Computed values

Crystal & Space group & Case & Method & Result \\
\hline
Ge2 Ni1 Ti1 & Pmn2$_1$ & (100) facet, thickness t = 3.9 Å & r²SCAN & work function 4.59 eV \\
Bi2 La1 Lu1 Pt2 & R3m & Pb-for-Bi substitution (4-fold site), Pb doping level: 12.5% & GGA-PBE & density of states within about 0.4 eV of the Fermi level 0.196 states/eV per atom \\